Bi4Se7Sn in #164; r2SCAN+rVV10; average electron effective mass: 0.17 mₑ